r²SCAN gives Fe2CuGe (iron copper germanide) (P-3m1) a density ρ of 8.18 g/cm^3, a formation energy ΔEcp relative to the most competing phases of 20 meV/atom and a N(EF) of 0.36 per eV per atom.

r²SCAN predicts that Y5N4 (yttrium nitride) (P-3m1) has a density ρ of 5.56 g/cm^3, a formation energy ΔEcp relative to the most competing phases of 9 meV/atom, an E_coh per atom of 6.15 eV per atom and a N(EF) of 0.12 per eV per atom.

r2SCAN+rVV10 gives ZnAlPO (P1) a density ρ of 3.80 g/cm^3, a formation energy ΔEcp relative to the most competing phases of 110 meV/atom and an E_coh per atom of 4.48 eV per atom.

r²SCAN predicts that Na2TcPb intermetallic (F-43m) (nonmagnetic calculation) has a density ρ of 7.21 g/cm^3, an E_coh per atom of 2.21 eV per atom and a N(EF) of 0.779 per eV per atom.

r2SCAN+U gives RbCuCoO2 (rubidium copper cobalt oxide) (P21) a density ρ of 4.17 g/cm^3 and a formation energy ΔEcp relative to the most competing phases of 44 meV/atom.

r2SCAN+U gives Zn2V4O9 (zinc vanadium oxide) (P-1) a density ρ of 5.26 g/cm^3 and a formation energy ΔEcp relative to the most competing phases of 59 meV/atom.

r2SCAN+rVV10 predicts that Bi2PtO6 (bismuth platinum oxide) (Pna21) has a density ρ of 9.85 g/cm^3, a formation energy ΔEcp relative to the most competing phases of 63 meV/atom and an E_coh per atom of 4.14 eV per atom.

r²SCAN predicts that K2Na3B3 (potassium sodium boride) (P6/mmm) has a density ρ of 1.22 g/cm^3, a formation energy ΔEcp relative to the most competing phases of 182 meV/atom, an E_coh per atom of 2.81 eV per atom and a N(EF) of 0.32 per eV per atom.

r2SCAN+rVV10 predicts that AgBi3 intermetallic (Pm) has a density ρ of 9.88 g/cm^3, a formation energy ΔEcp relative to the most competing phases of 19 meV/atom, an E_coh per atom of 2.68 eV per atom and a N(EF) of 0.17 per eV per atom.

r²SCAN gives Sr2RhO5 (strontium rhodium oxide) (P21/c) a density ρ of 5.55 g/cm^3, a formation energy ΔEcp relative to the most competing phases of 3 meV/atom and an E_coh per atom of 4.85 eV per atom.

r2SCAN+rVV10 predicts that MgTi3Mn2Pd2 intermetallic (P4/mmm) has a density ρ of 7.20 g/cm^3, a formation energy ΔEcp relative to the most competing phases of 4 meV/atom, an E_coh per atom of 4.47 eV per atom and a N(EF) of 0.30 per eV per atom.

r2SCAN+rVV10 gives Cu2Sn3SiN4 (P-421m) a density ρ of 5.21 g/cm^3, a formation energy ΔEcp relative to the most competing phases of 119 meV/atom, an E_coh per atom of 4.48 eV per atom and a N(EF) of 0.19 per eV per atom.

r²SCAN predicts that WNiBe intermetallic (Pnma) has a density ρ of 12.71 g/cm^3, a formation energy ΔEcp relative to the most competing phases of 119 meV/atom, an E_coh per atom of 5.66 eV per atom and a N(EF) of 0.46 per eV per atom.

r2SCAN+rVV10 predicts that TiNb3Te6 (P6322) has a density ρ of 7.21 g/cm^3, a formation energy ΔEcp relative to the most competing phases of 4 meV/atom, an E_coh per atom of 4.67 eV per atom and a N(EF) of 0.27 per eV per atom.

r²SCAN predicts that HfAlC (hafnium aluminum carbide) (P-3) has a density ρ of 8.45 g/cm^3, a formation energy ΔEcp relative to the most competing phases of 55 meV/atom, an E_coh per atom of 6.54 eV per atom and a N(EF) of 0.12 per eV per atom.

r²SCAN predicts that NbSi4N7 (F-43m) has a density ρ of 3.69 g/cm^3, a formation energy ΔEcp relative to the most competing phases of 210 meV/atom and an E_coh per atom of 5.91 eV per atom.

r²SCAN predicts that Ir5Bi intermetallic (P-1) has a density ρ of 17.70 g/cm^3, a formation energy ΔEcp relative to the most competing phases of 46 meV/atom, an E_coh per atom of 6.29 eV per atom and a N(EF) of 0.79 per eV per atom.

r²SCAN gives BeB2O4 (I-4) a density ρ of 3.25 g/cm^3, a formation energy ΔEcp relative to the most competing phases of 62 meV/atom and an E_coh per atom of 6.58 eV per atom.

r²SCAN gives lanthanum(III) fluoride (Pm-3n) a density ρ of 6.55 g/cm^3, a formation energy ΔEcp relative to the most competing phases of 120 meV/atom and an E_coh per atom of 6.03 eV per atom. When LaF3 (P-3c1) is measured, the density is 5.941 g/cm³ (single crystal) and the cohesive energy is 6.13 eV per atom (heats of formation).

r2SCAN+rVV10 predicts that NiCu4P2 (nickel copper phosphide) (Cmcm) has a density ρ of 7.02 g/cm^3, a formation energy ΔEcp relative to the most competing phases of 19 meV/atom, an E_coh per atom of 4.25 eV per atom and a N(EF) of 0.40 per eV per atom.

r²SCAN gives Ti5W3In2 (P4/nmm) a density ρ of 9.84 g/cm^3, a formation energy ΔEcp relative to the most competing phases of 29 meV/atom, an E_coh per atom of 5.37 eV per atom and a N(EF) of 0.60 per eV per atom.

r2SCAN+rVV10 gives Co2NbTe6 (C2/m) a density ρ of 7.51 g/cm^3, a formation energy ΔEcp relative to the most competing phases of 21 meV/atom, an E_coh per atom of 3.82 eV per atom and a N(EF) of 0.42 per eV per atom.

r²SCAN gives delafossite-type copper tantalum nitride a density ρ of 9.15 g/cm^3 and an E_coh per atom of 6.06 eV per atom.

r²SCAN predicts that chromium gallium carbide (P63/mmc) has a density ρ of 6.49 g/cm^3, a formation energy ΔEcp relative to the most competing phases of 11 meV/atom, an E_coh per atom of 4.45 eV per atom and a N(EF) of 0.38 per eV per atom.

r²SCAN gives Sc2B3N5 (P21) (nonmagnetic calculation) a density ρ of 3.00 g/cm^3 and an E_coh per atom of 6.62 eV per atom.

r2SCAN+U gives Ti2Si2O7 (P21/c) a density ρ of 3.63 g/cm^3 and a formation energy ΔEcp relative to the most competing phases of -2 meV/atom.

r2SCAN+U predicts that Cu2Mn(PO4)2 (P-1) has a density ρ of 3.99 g/cm^3 and a formation energy ΔEcp relative to the most competing phases of 66 meV/atom.

r²SCAN gives AlGe (aluminum germanide) (R-3m) a density ρ of 3.47 g/cm^3, an E_coh per atom of 3.48 eV per atom and a N(EF) of 0.353 per eV per atom.

r²SCAN predicts that Sr3LaWN5 (strontium lanthanum tungsten nitride) (P21/c) has a density ρ of 6.00 g/cm^3, a formation energy ΔEcp relative to the most competing phases of 40 meV/atom and an E_coh per atom of 5.34 eV per atom.

r2SCAN+rVV10 predicts that germanous oxide (Pmn21) (nonmagnetic calculation) has a density ρ of 4.80 g/cm^3 and an E_coh per atom of 4.67 eV per atom.

r2SCAN+U gives AgCo2O4 (silver cobalt oxide) (P2/m) a density ρ of 5.72 g/cm^3 and a formation energy ΔEcp relative to the most competing phases of 82 meV/atom.

r²SCAN gives YTa2Co9 intermetallic (R-3m) (nonmagnetic calculation) a density ρ of 10.94 g/cm^3, an E_coh per atom of 5.14 eV per atom and a N(EF) of 1.267 per eV per atom.